First-principles data

## CoCu$_2$Sr$_2$O$_2$Se$_2$ [I4/mmm, tetragonal]
DFT-r2SCAN results
magnetic moment: 0.00 Bohr magnetons per atom

## La$_2$N (lanthanum nitride) [P-3m1, trigonal]
r2SCAN+rVV10 results
magnetic moment: 0.00 Bohr magnetons per atom

## Ba$_3$CaAm$_2$O$_9$ (barium calcium americium oxide) [P-3m1, trigonal]
DFT-r2SCAN results
magnetic moment: 0.00 Bohr magnetons per atom

## CsCoRe2O8 [C2/m]
r2SCAN+U results
magnetic moment: 0.17 Bohr magnetons per atom

## FeSeO$_3$F [P2$_1$/c, monoclinic]
r2SCAN+U results
magnetic moment: 0.00 Bohr magnetons per atom

## RbLiNpBr6 [P-31c]
r2SCAN+U results
magnetic moment: 0.33 Bohr magnetons per atom

## MnTa$_2$F$_{12}$ (manganese tantalum fluoride) [P-1, triclinic]
r2SCAN+U+rVV10 results
magnetic moment: 0.33 Bohr magnetons per atom

## V$_4$Co$_5$ intermetallic [I4/mmm, tetragonal]
DFT-r2SCAN results
magnetic moment: 0.00 Bohr magnetons per atom

## Rb$_4$UNp$_3$S$_8$ (rubidium uranium neptunium sulfide) [R-3m, rhombohedral]
r2SCAN+rVV10 results
magnetic moment: 0.00 Bohr magnetons per atom

## CeY$_3$S$_6$ (cerium yttrium sulfide) [P2$_1$/m, monoclinic]
DFT-r2SCAN results
magnetic moment: 0.00 Bohr magnetons per atom

## Zn$_2$Cr$_3$O$_8$ (zinc chromium oxide) [P6$_3$mc, hexagonal]
r2SCAN+U results
magnetic moment: 0.46 Bohr magnetons per atom

## Nb2MnCo3 [P63/mmc]
DFT-r2SCAN results
magnetic moment: 0.00 Bohr magnetons per atom

## W$_3$NbNa$_2$K$_2$O$_{12}$ [Pmm2, orthorhombic]
r2SCAN+U results
magnetic moment: 0.00 Bohr magnetons per atom

## monazite-type LaCrO4
r2SCAN+U results
magnetic moment: 0.17 Bohr magnetons per atom

## ZnMn$_4$Se$_8$ (zinc manganese selenide) [F-43m, cubic]
DFT-r2SCAN results
magnetic moment: 1.08 Bohr magnetons per atom

## FeNi intermetallic [C2/m, monoclinic]
DFT-r2SCAN results
magnetic moment: 1.79 Bohr magnetons per atom
experiment: Fe0.5Ni0.5 (alloy, Fm-3m): saturation moment per atom 1.56 μB (single crystal, 300 K, disordered, volume magnetization)

## LaFeRu intermetallic [Imma, orthorhombic]
DFT-r2SCAN results
magnetic moment: 0.00 Bohr magnetons per atom

## SrLa3In2 [Pmm2]
DFT-r2SCAN results
magnetic moment: 0.17 Bohr magnetons per atom

## Rb2FeF5 [P4/mmm]
r2SCAN+U results
magnetic moment: 0.00 Bohr magnetons per atom

## Tl2AgPdF6 [I4/m]
DFT-r2SCAN results
magnetic moment: 0.10 Bohr magnetons per atom

## Li2Cr5(PO4)4 [P-1]
r2SCAN+U results
magnetic moment: 0.00 Bohr magnetons per atom

## CdMnSnS$_4$ (cadmium manganese tin sulfide) [Imma, orthorhombic]
DFT-r2SCAN results
magnetic moment: 0.00 Bohr magnetons per atom

## CsZn2PuBr8 [R-3]
r2SCAN+rVV10 results
magnetic moment: 0.42 Bohr magnetons per atom

## NpO$_2$I [P2$_1$/m, monoclinic]
r2SCAN+rVV10 results
magnetic moment: 0.00 Bohr magnetons per atom

## Cs4In3PuBr12 [Im-3m]
r2SCAN+U results
magnetic moment: 0.00 Bohr magnetons per atom

## LaCoRhSn2 [P4/nmm]
DFT-r2SCAN results
magnetic moment: 0.00 Bohr magnetons per atom

## CoPt$_2$O$_6$ (cobalt platinum oxide) [P-31m, trigonal]
r2SCAN+U results
magnetic moment: 0.56 Bohr magnetons per atom

## Rh$_6$PdPt$_5$ intermetallic [Immm, orthorhombic]
DFT-r2SCAN results
magnetic moment: 0.17 Bohr magnetons per atom

## Sc$_5$AlSn$_3$ intermetallic [P6$_3$/mcm, hexagonal]
DFT-r2SCAN results
magnetic moment: 0.00 Bohr magnetons per atom

## Fe$_4$CuZn$_4$ intermetallic [I4/mmm, tetragonal]
DFT-r2SCAN results
magnetic moment: 1.15 Bohr magnetons per atom

## Ba$_2$UMg$_2$As$_4$ (barium uranium magnesium arsenide) [C2/m, monoclinic]
r2SCAN+rVV10 results
magnetic moment: 0.00 Bohr magnetons per atom

## CeNpS4 [P4/mmm]
DFT-r2SCAN results
magnetic moment: 0.00 Bohr magnetons per atom